Simulation summary

compound; space group; case; method; remark; result
AgHg2BSe4; I-4; +0.8% biaxial strain in the (001) plane; r2SCAN meta-GGA; -; volume 24.3 Å³/atom
Ir2Si; I4/mmm; on the lattice of Pt2Si; HSE06 hybrid DFT; -; lowest optical phonon at the zone centre (negative if imaginary) 107.1 cm⁻¹
Pb2Sn2CdTe5; P3m1; -; DFT-LDA; -; volume 32.2 Å³/atom
Ca2MgAsClI2; Pm; -; BEEF-vdW; -; volume 38.5 Å³/atom
BaTa2As2O11; R-3m; -; HSE06 hybrid DFT; -; volume 15.6 Å³/atom
W4S7Se; Cm; -; HSE06+D3(BJ); -; calculated band gap 1.27 eV
Ag2CdGeS2Te2; C2; -; GGA-PBEsol; -; volume 26.2 Å³/atom
PdCu3; P6_3/mmc; -; HSE06 hybrid DFT; -; density of states within about 0.2 eV of the Fermi level 0.242 states/eV per atom
Cu6SnWSe4S4; Imm2; +2.4% biaxial strain in the (010) plane, other dimensions held; HSE06 hybrid DFT; -; "calculated smallest direct gap 1.319 eV; energy relative to the unstrained cell 8.750 meV/atom; mean in-plane stress, positive in tension 2.558 GPa"
ZrCuAl2; P4/mmm; -; r2SCAN meta-GGA; -; "resistivity from phonons at 300 K (in the basal plane) 15.82 μΩ cm; resistivity from phonons at 300 K (along c) 11.36 μΩ cm; electron-phonon coupling constant λ 0.265; electrons' mean free path at 300 K 11.54 nm"
Cd2SnPbPAs3; P1; -; r²SCAN-L; -; formation energy -0.10 eV/atom
Si3Ge2Sn; I-4m2; -; PET-MAD-S 1.6 (machine-learned potential); -; "lowest optical phonon at the zone centre (negative if imaginary) 72.65 cm⁻¹; mean lattice thermal conductivity at 300 K 26.46 W/(m K); lattice thermal conductivity across the c axis at 300 K 31.38 W/(m K); mean lattice thermal conductivity at 300 K with a single isotope of each element 29.24 W/(m K)"
SrLaIr; Cmcm; -; MACE-MPA-0 (machine-learned potential); -; volume 33.5 Å³/atom
Al6SbAs5; Cm; on the lattice of Ga6SbAs5; r2SCAN meta-GGA; -; lowest optical phonon at the zone centre (negative if imaginary) 50.88 cm⁻¹
Mg2Sc2Ni; I4/mmm; +2% biaxial strain in the (001) plane; HSE06 hybrid DFT; without LO-TO splitting; highest zone-center phonon 281 cm-1
MgAu2F8; C2/m; -1.5% biaxial strain in the (001) plane; rVV10; -; "energy relative to the unstrained cell 2.744 meV/atom; mean in-plane stress, positive in tension -2.165 GPa"
Na2AgAsO4; I-4; -; HSE06 hybrid DFT; -; calculated band gap 2.72 eV
magnesium germanium nitride; I-42d; -; PET-OMat-S (machine-learned potential); -; "elastic constant C44 132.0 GPa; Poisson's ratio (Hill average) 0.264; longitudinal speed of sound in a polycrystal 7.646 km/s; transverse speed of sound in a polycrystal 4.333 km/s; elastic Debye temperature 625.1 K"
Y3Ir2Au; P4/mmm; -; TM; -; density of states within about 0.2 eV of the Fermi level 0.518 states/eV per atom
B5Bi2As2Sb; R3m; +2% biaxial strain in the (0001) plane, other dimensions held; GGA-PBEsol; without LO-TO splitting; highest zone-center phonon 646 cm-1
CoNi5Mg2C2; I4/mmm; -; r2SCAN meta-GGA; doubtful: the cells may be in different spin or electronic states, so their differences needn't come from the stated change; volume 10.8 Å³/atom
VPd2Au; P4/mmm; -; r2SCAN meta-GGA; -; "lattice constant a 2.762 Å; lattice constant c 7.896 Å; density 12.70 g/cm³; mean distance to the nearest neighbour 2.674 Å"
Ta3Ir2In3; P-62m; -; HISS; -; density of states within about 0.2 eV of the Fermi level 0.460 states/eV per atom
InAl2P2As; P3m1; +4.5% biaxial strain in the (10-10) plane; PET-MAD-S 1.6 (machine-learned potential); -; "energy relative to the unstrained cell 38.73 meV/atom; mean in-plane stress, positive in tension 5.769 GPa"